First-principles data

r2SCAN meta-GGA run on ordered Hf0.5Zr0.5O2 in Cmmm, #65, Pd(Zr) (remark: the spin is unsure) finished: number of unpaired electrons in the 0 charge state = 0.0, number of unpaired electrons in the -1 charge state = 1, number of unpaired electrons in the -2 charge state = 2, number of unpaired electrons in the -3 charge state = 1, number of unpaired electrons in the -4 charge state = 0.0, local magnetic moment on the Pd atom in charge state -1, within its PAW sphere = 0.64 Bohr magnetons
r²SCAN+rVV10 run on alpha-Bi2Te3, Co(Bi) finished: number of unpaired electrons in the -1 charge state = 3, number of unpaired electrons in the -2 charge state = 2, local magnetic moment on the Co atom in charge state -1, within its PAW sphere = 2.41 Bohr magnetons, local magnetic moment on the Co atom in charge state -2, within its PAW sphere = 1.88 Bohr magnetons
r²SCAN+rVV10 run on ordered Mg0.5Zn0.5Se in P-4m2, #115, Si(Se), alloy with ordered site occupancies (remark: the spin is unsure; a lower state may be missing) finished: number of unpaired electrons in the +4 charge state = 0.0
r²SCAN+rVV10 run on cristobalite-like GeSe2 in I-42d, #122, Pt(i) (remark: the spin is unsure; a lower state may be missing) finished: number of unpaired electrons in the +2 charge state = 0.0, number of unpaired electrons in the +1 charge state = 1, number of unpaired electrons in the 0 charge state = 0.0, number of unpaired electrons in the -2 charge state = 0.0, local magnetic moment on the Pt atom in charge state +1, within its PAW sphere = 0.47 Bohr magnetons